Computed values

Formula	Space group	System	Theory	Remark	m_e* [m₀]
orthorhombic HgGa2S4	Ama2	-	PW91	-	0.21
GaS	-	sheet	rev-vdW-DF2	-	0.21
alpha-cristobalite GaPO4	-	-0.8% [010] uniaxial strain	LDA	-	0.55
monoclinic In2Al3BN6	Cm	-	PBE	-	0.23
matlockite PbFCl	-	under biaxial strain of -3% in the (001) plane	PBE	-	0.48
monoclinic In2GaAlO6	Cm	-	PBE	-	0.22
tetragonal LiMg6AlO8	P4/mmm	-	PBE	-	0.37
rhombohedral Au3AsSe3	R3c	-	PBEsol	-	0.21
rhombohedral Sc2InAlO6	R3	+2% equibiaxial strain in (0001), other strain components zero	LDA	-	0.44
Li2TaNbO6	R-3	-	PBEsol	-	0.61
MgZn3O4	Pmm2	-	BLYP+D3	-	0.22
wurtzite-stannite Ag2ZnSnS4	-	-	PBEsol	doubtful: the gap is so narrow that the bands may be inverted	0.08